Simulation summary

formula & space group & system & theory & remark & result \\
\hline
CaLaCrMoO$_{6}$ (0 1 0) & Pc & on: anion, u: Mo 1.5 & r²SCAN+U with 1.5 eV on Mo & - & H adsorption energy at an anion site -0.64 eV \\
ZrGeSb (1 0 1) & P4/nmm & - & r2SCAN meta-GGA & on (101), O next to Zr, H to Ge and Zr & dissociation barrier of adsorbed H$_{2}$O (r2SCAN) 0.41 eV; r2SCAN transition-state energy for H$_{2}$O dissociation -0.765 eV; H$_{2}$O dissociated-state energy with the fragments next to each other (r2SCAN meta-GGA) -1.81 eV \\
beta-bismuth tetratitanate & - & - & HSE06 hybrid DFT & - & assured DOS mass m$_{d}$* for electrons from HSE06 1.02 m0; smallest HSE06 direct gap between the first and second conduction bands near the band edge (up to 5 eV) 0.15 eV \\
D1a WNi$_{4}$ & - & - & r2SCAN meta-GGA & - & formation energy per atom -0.06 eV/atom \\
calcium diiodide (0001) & P-3m1 & - & r²SCAN+rVV10 & - & CBM depth below vacuum (semi-local functional) 2.86 eV; semilocal ionisation potential IP = E$_{vac}$ − E$_{V}$ 6.59 eV \\
CuIn$_{3}$Sb$_{2}$Te$_{2}$ (0 0 1) & P-4m2 & - & HSE06, as a correction to r²SCAN+rVV10 & - & HSE06 ionisation potential (IP) 5.14 eV; electron affinity χ of the lowest-energy surface calculated with HSE06 4.42 eV \\
YTa(PO$_{4}$)$_{2}$(SO$_{4}$) & Cc & - & r2SCAN meta-GGA & - & self-trapped electron level depth 2.09 eV; E$_{ST}$ (electron) 0.99 eV \\
monoclinic Ag1 F4 Mn1 & P2$_{1}$/c, #14 & - & r²SCAN (on a learned potential's structures, which DFT didn't relax again where its forces were small, with any size correction from that potential's own relaxations) & here with no correction for the supercell's size & 3D F vacancy migration barrier 0.509 eV \\
ScTi$_{2}$N$_{3}$ (0 1 0) & Immm & - & r2SCAN meta-GGA & - & energy of hydrogen adsorption with the regularized-restored SCAN (r²SCAN) functional 0.22 eV \\
FePt$_{3}$Sb$_{8}$ & P2/m & - & r2SCAN meta-GGA & - & density ρ 9.64 g/cm3; E$_{hull}$ (compound itself excluded from the hull) 32 meV per atom; cohesive energy of the solid 3.87 eV/atom; total density of states (TDOS) at E$_{F}$ 0.21 per eV per atom \\
NbMoB & Cmcm & - & RPBE & +2.87 eV and +1.42 eV on other faces & difference in energy of adsorption (C minus O) at the GGA-RPBE level 2.968 eV \\
Nb2CuSi2 & C2/m & - & r2SCAN meta-GGA & - & shear modulus G 100 GPa; Young's modulus (Y) 258 GPa \\